We ran transition-state theory on r²SCAN+rVV10 on one HF molecule in organosilica glass (SiCOH) with Si:CH3 = 3:1 (model composition Si30C10O55H30) (remark: not checked against measurements; the glass is a bond-switching model; may hold only below about 10^3 Pa; uncertain by an order of magnitude or more; a real film may be far more permeable; in some cells a lower path may be missing, or the gas only turns or shifts at the saddle) and found that its log10 of the permeability in mol/(m s Pa) (dilute gas, 25 °C, median over 5 cells) is -10.5.
We ran transition-state theory on r²SCAN+rVV10 on one CO2 molecule in SiO2 (amorphous) (one amorphous cell, at its Si7O7 ring bottleneck, nearest atom 2.06 Å from the center in the gas-free matrix, minimum penetrant–matrix distance C–O 2.55 Å) (remark: not checked against measurements; a learned potential made the glass; uncertain by an order of magnitude or more; a real film may be far more permeable) and found that its log10 of the permeability in mol/(m s Pa) (that cell's, dilute gas, 200 °C) is -22.4, its log10 of the permeability in mol/(m s Pa) (that cell's, dilute gas, 400 °C) is -20.5 and its log10 of the permeability in mol/(m s Pa) (that cell's, dilute gas, 900 °C) is -18.3.